Computed values

TaAlCSi [R3m, #160] was studied in DFT (PBE), where its average DOS within approximately ±0.4 eV of the Fermi level equals 0.274 states/eV per atom.
Within DFT-LDA, a selenium substitutional on tellurium (3-fold site) in Al₂Bi₂Te₃ [R3̄m, #166] (1 in every 12 substituted) is found to have an average DOS within approximately ±0.4 eV of the Fermi level of 0.268 states/eV per atom.
A neutral nickel vacancy (site 5 of 5) in Mn₃Co₂Ni₇ [P2/m, #10] (cell size N_atoms = 24) was studied in DFT (r2SCAN), where its average DOS within approximately ±0.4 eV of the Fermi level equals 0.707 states/eV per atom, its spin polarisation in the vicinity of the Fermi level equals -46.75 %, its net magnetic moment of the simulation cell (spin only) equals 38.12 μ_B and its largest atomic spin magnetic moment equals 3.617 μ_B.
ordered NiGe₀.₂₅Si₀.₇₅ [Amm2, #38] was studied in DFT (PBEsol), where its average DOS within approximately ±0.4 eV of the Fermi level equals 0.304 states/eV per atom.
N substituting for O in AgO [P42/mmc] (25% N) was studied in DFT (r2SCAN), where its average DOS within approximately ±0.4 eV of the Fermi level equals 0.402 states/eV per atom.
stannous oxide (SnO) [Pmmn, #59] ((100) biaxial strain, ε∥ = -1.6%) was studied in MS2 (remark: doubtful), where its average DOS within approximately ±0.4 eV of the Fermi level equals 0.054 states/eV per atom.
Within DFT (PBE), a neutral titanium vacancy (site 1 of 3) in Ti₃MoAl₈ [Imm2, #44] (cell size N_atoms = 24) is found to have an average DOS within approximately ±0.4 eV of the Fermi level of 0.514 states/eV per atom.
Within DFT (r2SCAN), a neutral zirconium-on-niobium antisite in ZrNb₃B₈ [P6/mmm, #191] (cell size N_atoms = 24) is found to have an average DOS within approximately ±0.4 eV of the Fermi level of 0.269 states/eV per atom.
AuCu₂Bi₃ [P3̄m1, #164] was studied in DFT-LDA, where its average DOS within approximately ±0.4 eV of the Fermi level equals 0.430 states/eV per atom.
A neutral zirconium vacancy in ZrSnTe₄ [P3m1, #156] (cell size N_atoms = 24) was studied in PBE+D3(BJ), where its average DOS within approximately ±0.4 eV of the Fermi level equals 0.449 states/eV per atom.
Within DFT (r2SCAN), the (100) surface of IrPtGe2 [Pmn21] (7.4 Å film) is found to have an average DOS within approximately ±0.4 eV of the Fermi level of 0.477 states/eV per atom.
Within DFT (PBE), HfTa₂Nb₂C₅ [Cm, #8] is found to have an average DOS within approximately ±0.4 eV of the Fermi level of 0.303 states/eV per atom.
Within PBEsol+SOC, a tin substitutional on niobium in rocksalt niobium monocarbide [Fm3̄m, #225] (25% Sn doping) is found to have an average DOS within approximately ±0.4 eV of the Fermi level of 0.440 states/eV per atom.
Si₃C [Pmn2₁, #31] was studied in DFT (r2SCAN), where its average DOS within approximately ±0.4 eV of the Fermi level equals 0.077 states/eV per atom.
An aluminum substitutional on tin (site 4 of 4) in ordered SnS₁.₇₅Te₀.₂₅ [P3m1, #156] (25% Al doping) was studied in rev-vdW-DF2, where its average DOS within approximately ±0.4 eV of the Fermi level equals 0.326 states/eV per atom.
Within GFN1-xTB (tight binding), TiMo₃S₄Se₄ [Pmm2, #25] (remark: doubtful: the cell isn't fully relaxed) is found to have an average DOS within approximately ±0.4 eV of the Fermi level of 0.362 states/eV per atom.
An antimony substitutional on sulfur in 1T-titanium(IV) sulfide (biaxial ε∥ = +1.5% on (0001), doping level 1/18) was studied in DFT (PBE), where its average DOS within approximately ±0.4 eV of the Fermi level equals 0.373 states/eV per atom.
A neutral Y vacancy in Y3Au4 [R-3] (28-atom cell) was studied in DFT (r2SCAN), where its average DOS within approximately ±0.4 eV of the Fermi level equals 0.656 states/eV per atom.
A chromium substitutional on iron (next to 4 Fe and 8 Ni) in MnFe₃Ni₄ [I4/mmm, #139] (8.33% Cr doping) was studied in DFT (PBE) (remark: doubtful), where its average DOS within approximately ±0.4 eV of the Fermi level equals 0.960 states/eV per atom, its spin polarisation in the vicinity of the Fermi level equals -20.76 %, its net magnetic moment of the simulation cell (spin only) equals 45.53 μ_B and its largest atomic spin magnetic moment equals 2.873 μ_B.
Within revTPSS, the neutral copper interstitial in NbSi₂C₃ [I4̄m2, #119] (cell size N_atoms = 30) is found to have an average DOS within approximately ±0.4 eV of the Fermi level of 0.342 states/eV per atom.
YScFe4 [F-43m] was studied in DFT-LDA, where its average DOS within approximately ±0.4 eV of the Fermi level equals 0.937 states/eV per atom, its spin polarisation in the vicinity of the Fermi level equals -7.62 % and its largest atomic spin magnetic moment equals 1.529 μ_B.
Within DFT (PBE), LiAg3Se2 [C2/m] (remark: doubtful) is found to have an average DOS within approximately ±0.4 eV of the Fermi level of 0.048 states/eV per atom.
Within DFT (r2SCAN), the neutral carbon interstitial in IrAl [P3m1, #156] (32-atom supercell at -3% (0001) epitaxial strain) is found to have an average DOS within approximately ±0.4 eV of the Fermi level of 0.429 states/eV per atom.
A neutral Zr vacancy in Zr6AlSn [Pm-3] (32-atom cell) was studied in DFT (r2SCAN), where its average DOS within approximately ±0.4 eV of the Fermi level equals 1.123 states/eV per atom.
A cadmium substitutional on copper in SnCuO₂ [P4mm, #99] (1 in every 8 substituted) was studied in PBE+rVV10L (remark: doubtful), where its average DOS within approximately ±0.4 eV of the Fermi level equals 0.351 states/eV per atom.
A neutral nitrogen-on-carbon antisite in Hf₂TiCN₂ [Imm2, #44] (cell size N_atoms = 30) was studied in DFT (r2SCAN), where its average DOS within approximately ±0.4 eV of the Fermi level equals 0.310 states/eV per atom.
A boron substitutional on carbon (next to 3 Hf and 3 W) in Hf₃WAl₂C₂ [P3m1, #156] (1 in every 8 substituted) was studied in DFT (PBEsol), where its average DOS within approximately ±0.4 eV of the Fermi level equals 0.352 states/eV per atom.
Within DFT-LDA, Al [Fm-3m] is found to have an average DOS within approximately ±0.4 eV of the Fermi level of 0.415 states/eV per atom.
Within DFT (PBE), a neutral palladium vacancy in L10 PdPt (cell size N_atoms = 32) is found to have an average DOS within approximately ±0.4 eV of the Fermi level of 1.479 states/eV per atom.
Fe substituting for Nb in NbMoSe3Te [P3m1] (1 in 4) was studied in rev-vdW-DF2, where its average DOS within approximately ±0.4 eV of the Fermi level equals 0.285 states/eV per atom.
A tantalum substitutional on tungsten in CrWN₂ [Pmm2, #25] (25% Ta doping) was studied in DFT (r2SCAN), where its average DOS within approximately ±0.4 eV of the Fermi level equals 0.581 states/eV per atom.
NbSiC₂ [P4̄m2, #115] was studied in DFT (PBEsol) (remark: doubtful), where its average DOS within approximately ±0.4 eV of the Fermi level equals 0.571 states/eV per atom.